Simulation summary

wurtzite AlN [P63mc], Pd on Al's site, charge +2, spin 1/2, about Cs symmetry, nucleus: Al with 4 N at 1.86 to 1.94 Å, 3.14 Å from the atom with the most spin, mean of 4 alike by DD-PBE0 on HSE06 geometries (remark: the isotropic part lacks core polarization) → a$_{iso}$(²⁷Al) -6.74 MHz, ²⁷Al anisotropic hyperfine constant b (A∥ = a + 2b) 0.32 MHz
alpha-Al2O3 [R-3c], Ca on Al's site next to Ge on Al's site, charge -1, spin 1/2, about C3 symmetry, nucleus: Al with 6 O at 1.84 to 1.99 Å, 3.51 Å from the atom with the most spin, mean of 3 alike by HSE06 hybrid DFT (remark: this charge is never the stable one; the isotropic part lacks core polarization) → a$_{iso}$(²⁷Al) 7.54 MHz, ²⁷Al anisotropic hyperfine constant b (A∥ = a + 2b) 0.67 MHz